DFT results

CaV2O5 in Pmmn was studied in r²SCAN+U+rVV10, where its bulk modulus equals 81 GPa.
Within r²SCAN+rVV10, RaCd2P2 in P-3m1 is found to have a formation energy of -0.68 eV/atom.